Simulation summary

Crystal	System	Theory	Remark	Result
solid Zn(tmeda)(C3H9SeSi)2 (C3H9SeSi has SMILES C[Si](C)(C)[Se-])	molecular crystal, P21/c, Z = 4 (primitive cell), ordered model of the disordered structure	r2SCAN+rVV10//rev-vdW-DF2	the same calculation in rev-vdW-DF2 missed its lab check on differences between like compounds	electronic sublimation energy (no vibrational corrections) 141.1 kJ mol⁻¹; estimated sublimation enthalpy ΔH_sub at 298 K (static ΔE_sub − 2RT) 136.1 kJ mol⁻¹
clean (0001) surface of cobalt	H2O adsorbed on a full inhibitor layer of aniline (bound by aniline → C6H6N* + ½ H2; 2.0 per nm²), in-plane cell area 1.47 nm², pressure of the gas 10 Pa	transition-state theory on optB88-vdW//r2SCAN+rVV10	r2SCAN+rVV10 missed its lab check on layers' densities and losses; includes a rearrangement of the surface	log10 of the equilibrium fractional coverage of the molecular (non-dissociated) precursor state at 250 °C, ignoring its reactions -7.1